Te(OH)3(H2O)2⁺ (aq), five-coordinate, distorted square pyramid, S = 0 | ωB97M-V/SMD//B3LYP-D4 with no outer waters | Te charge in Knizia's intrinsic atomic orbital scheme: 2.15 e | mean IAO partial charge on the OH ligands: -0.45 e | mean net charge per inner-sphere water molecule in the intrinsic atomic orbital basis: 0.10 e | IAO charge on the most positive H: 0.429 e
[TeCl6]²⁻ dianion in the aqueous phase, octahedral, S = 0 | ωB97M-V/SMD//B3LYP-D4 with no outer waters | Te charge in Knizia's intrinsic atomic orbital scheme: 1.58 e | mean IAO partial charge on the Cl ligands: -0.60 e